{"compound": "InMgS₄Sc", "space_group": "#74", "system": "Te replacing S (next to 1 In, 1 Mg and 2 Sc), 1 of 16 replaced", "method": "DFT-HSE06", "computed largest energy gap near the Fermi level [eV]": 1.205, "computed E_gap (HOMO-LUMO) [eV]": 1.205}
{"compound": "SiTaTe", "space_group": "#129", "system": "two-dimensional (2D) nanosheet, 1-layer slab", "method": "HSE06+D3(BJ)", "remark": "doubtful: it includes the strain energy of another functional's geometry", "heat of formation [eV/atom]": -0.37}
{"compound": "Pt4Pd5Zn", "space_group": "Pmmm", "method": "DFT-HSE06", "remark": "doubtful: it includes the strain energy of another functional's geometry", "heat of formation [eV/atom]": -0.17}
{"compound": "(311) nickel disilicide surface", "space_group": "#225", "system": "d_slab = 4.9 Å", "method": "optPBE-vdW", "density of states within about 0.2 eV of the Fermi energy [states/eV per atom]": 0.433}
{"compound": "NiPtV₃", "space_group": "#63", "method": "PET-OMat-S (machine-learned potential)", "incompressibility [GPa]": 207}
{"compound": "MgTa2O6", "space_group": "P42/mnm", "system": "Co substituting for Mg, 1 in 4", "method": "r2SCAN+rVV10", "total spin moment ms of the cell [μB]": 3, "maximum atom-resolved spin moment [μB]": 2.632}
{"compound": "(100) Cl₃HgTl surface", "space_group": "#62", "system": "d_slab = 9.1 Å", "method": "MS1", "electron affinity χ [eV]": 3.74}
{"compound": "(100) cesium uranate surface", "space_group": "#139", "system": "d_slab = 4.4 Å", "method": "DFT-r2SCAN", "electron affinity χ [eV]": 1.68}
{"compound": "TaReSi", "space_group": "P-62m", "system": "(10-10) surface, 17.8 Å film", "method": "r2SCAN+SOC", "E_vac − EF [eV]": 4.60}
{"compound": "AgAl₉CuTi", "space_group": "#99", "system": "Cd replacing Al (next to 8 Al, 2 Cu and 2 Ti), 1 of 36 replaced", "method": "AM05", "remark": "doubtful: it includes the strain energy of another functional's geometry", "energy of substitution [eV]": 0.44}
{"compound": "(010) HfO₄V surface", "space_group": "#13", "system": "d_slab = 5.1 Å", "method": "LDA+SOC", "E_vac − EF [eV]": 5.13}
{"compound": "(100) Cu₂GeS₂Te surface", "space_group": "#44", "system": "d_slab = 3.9 Å", "method": "DFT-HSE06", "electron affinity χ [eV]": 4.04}
{"compound": "arsenic triselenide", "space_group": "#12", "system": "two-dimensional (2D) nanosheet, 1-layer slab", "method": "HSE06@PBE", "electron affinity χ [eV]": 4.14}
{"compound": "MoNb₂Se₆", "space_group": "#12", "system": "two-dimensional (2D) nanosheet, 1-layer slab", "method": "rVV10", "heat of formation [eV/atom]": -0.58}
{"compound": "Ti2TaFe", "space_group": "P4/mmm", "system": "neutral Ta-on-Fe antisite, 32-atom cell, from the pure elements", "method": "r2SCAN+rVV10", "formation energy [eV]": 1.79}
{"compound": "platinum sesquisulfide", "space_group": "#166", "method": "DFT-HSE06", "density of states within about 0.4 eV of the Fermi energy [states/eV per atom]": 0.188}
{"compound": "FeH₆MgRb₂", "space_group": "#164", "method": "DFT-HSE06", "computed smallest direct gap [eV]": 3.719}
{"compound": "BaMg₂Si₂Sr", "space_group": "#99", "system": "neutral missing Si atom (site 2 of 2), supercell of 24 atoms", "method": "DFT-r2SCAN", "density of states within about 0.4 eV of the Fermi energy [states/eV per atom]": 0.349}
{"compound": "Y2PtGa2", "system": "(010) film, about 8 Å thick (on the ordered crystal's own axes), with Al for the outermost Ga", "method": "HISS", "remark": "doubtful: this k-mesh is coarse for a metal", "E_vac − EF [eV]": 3.90}
{"compound": "CaFePN", "space_group": "P4/nmm", "system": "Zr substituting for Ca, 1 in 8", "method": "PBEsol+DMFT", "largest local d moment surviving at long times in the paramagnet [μB]": 0.238, "highest instantaneous on-site magnetic moment of the d electrons [μB]": 1.624}
{"compound": "Rh2O3(II)-type alumina", "system": "Zn replacing Al, 1 of 16 replaced", "method": "DFT-r2SCAN", "total spin moment ms of the cell [μB]": 1, "maximum atom-resolved spin moment [μB]": 0.210}
{"compound": "AlPd₃", "space_group": "#140", "method": "DFT-r2SCAN", "computed bandgap [eV]": 0.00}
{"compound": "Au₄InPd", "space_group": "#2", "method": "DFT-r2SCAN", "density of states within about 0.4 eV of the Fermi energy [states/eV per atom]": 0.314}
{"compound": "MnS₆Sc₃", "space_group": "#146", "system": "Zr replacing Sc (site 1 of 3), 1 of 9 replaced", "method": "DFT-r2SCAN", "cell parameter a [Å]": 6.387, "c-axis length [Å]": 17.47, "⟨d⟩ from the doped site to its 6 NNs [Å]": 2.563, "relative change in mean atomic volume [%]": 1.019}
{"compound": "PdRuTi₄", "space_group": "#123", "method": "WC", "remark": "doubtful: it includes the strain energy of another functional's geometry", "heat of formation [eV/atom]": -0.50}
{"compound": "MgGa2Se3Te", "space_group": "C2", "method": "DFT (LDA)", "heat of formation [eV/atom]": -0.68}
{"compound": "(10-10) Fe₃SiZr₂ surface", "space_group": "#194", "system": "d_slab = 4.3 Å", "method": "HISS", "remark": "doubtful", "E_vac − EF [eV]": 3.45}
{"compound": "RuSi₂Ti₂", "space_group": "#127", "method": "DFT (LDA)", "remark": "doubtful: it includes the strain energy of another functional's geometry", "heat of formation [eV/atom]": -0.82}
{"compound": "hexagonal yttrium oxide", "space_group": "#164", "system": "Mo replacing Y, 1 of 12 replaced", "method": "DFT-r2SCAN", "total spin moment ms of the cell [μB]": 3.002}
{"compound": "Ir₄Mo₁₁Ta", "space_group": "#71", "system": "close dopant pair", "method": "r2SCAN+rVV10", "remark": "doubtful: it includes the strain energy of another functional's geometry", "energy change ΔE on forming the pair from isolated defects [eV]": 0.188}
{"compound": "Ta4CuGa", "space_group": "I422", "system": "Co substituting for Cu, 1 in 4", "method": "DFT-HSE06", "energy of substitution [eV]": -0.01}
{"compound": "(100) Ac₂MgO₄ surface", "space_group": "#139", "system": "d_slab = 5.9 Å", "method": "DFT-PBEsol", "computed smallest direct gap [eV]": 1.345}